Simulation summary

G0W0 from r2SCAN, before the exciton gives Cs3BP2 in R-3m a computed band gap by G0W0, before the exciton of 3.15 eV. G0W0 from r2SCAN, before the exciton predicts that ScAlF$_{6}$ in Fm$\bar{3}$m, No. 225 has a computed band gap by G0W0, before the exciton of 12.44 eV. G0W0 from r2SCAN, before the exciton gives NaMg$_{2}$PS in P3m1, No. 156 a computed band gap by G0W0, before the exciton of 2.83 eV. G0W0 from r2SCAN, before the exciton predicts that KZnP in P6$_{3}$/mmc, No. 194 has a computed band gap by G0W0, before the exciton of 1.89 eV. G0W0 from r2SCAN, before the exciton predicts that Na$_{3}$Sc$_{2}$(BO$_{3}$)$_{3}$ in R$\bar{3}$c, No. 167 has a computed band gap by G0W0, before the exciton of 6.44 eV. G0W0 from r2SCAN, before the exciton predicts that rhodium vanadate (RhVO$_{4}$) in Pnc2, No. 30 has a computed band gap by G0W0, before the exciton of 0.64 eV. G0W0 from r2SCAN, before the exciton gives CsPH$_{2}$ in Amm2, No. 38 a computed band gap by G0W0, before the exciton of 3.91 eV. G0W0 from r2SCAN, before the exciton predicts that MgGaSe$_{2}$Br in P3m1, No. 156 has a computed band gap by G0W0, before the exciton of 2.66 eV. G0W0 from r2SCAN, before the exciton gives cesium aluminum molybdate (CsAlMo$_{2}$O$_{8}$) in P$\bar{3}$m1, No. 164 a computed band gap by G0W0, before the exciton of 6.85 eV. G0W0 from r2SCAN, before the exciton gives KNbS$_{2}$ in P6$_{3}$/mmc, No. 194 a computed band gap by G0W0, before the exciton of 1.36 eV. G0W0 from r2SCAN, before the exciton gives beryllium sulfate (BeSO$_{4}$) in P$\bar{4}$3n, No. 218 a computed band gap by G0W0, before the exciton of 10.71 eV.